Simulation summary

Task: estimate the rev-vdW-DF2 result for the band of the bend of NH bonded to two Si (the higher in wavenumber of 2 such; 2 modes per cell) at the reacting site before the step O-H* + HfCl4 → O-HfCl3* + HCl on β-Si3N4(0001) with 6.0 OH and 6.0 NH per nm² (1.5 nm² cell) (remark: such values missed their lab check in r2SCAN+rVV10).
Answer: harmonic wavenumber (intensity-weighted mean) 1168 cm-1

Task: estimate the HSE06-D3(BJ)//r2SCAN+rVV10 with a ωB97M-V cluster correction result for the etch step (*O)SiF3 + PF3(g) → *OPF2 + SiF4(g) (PF3 breaking the last Si-O back bond; once the site has reacted with 1 HF) on geminal-silanol-terminated α-quartz SiO2(0001) (9.7 OH nm⁻²) (in-plane cell area of 1.44 nm²) (remark: r2SCAN+rVV10 missed its lab check on barriers).
Answer: activation barrier (from the adsorbed state) 2.46 eV, transition-state energy (relative to the separated reactants) 2.28 eV, reverse barrier (from the adsorbed products) 2.13 eV and overall barrier (largest rise from any state to a later one, desorption included) 2.46 eV

Task: estimate the DFT (r2SCAN) result for V_O–2H complex near the interface of a-La2O3 on a-SiO2 (at a depth of 6.0 Å in amorphous SiO2 from interface 1) (remark: one site in one model; not checked against measurements).
Answer: passivation reaction energy (negative if exothermic) exchanging atoms with H2 molecules (Fermi level at mid-gap of amorphous La2O3) -1.26 eV

Task: estimate the DFT (PBEsol) result for La,Mo-codoped polar orthorhombic Hf0.5Zr0.5O2 (Pca2₁) with 12.5% La and 6.25% Mo on the cation sites (cell relaxed to zero stress, single Hf13Zr13La4Mo2O64 SQS, lowest-energy polarization inversion path found with no imposed uniformity, 32 f.u.) (remark: not checked against measurements; the path passes a structure below both polar states; its saddle is one of uniform reversal).
Answer: switching barrier 5.2 meV per formula unit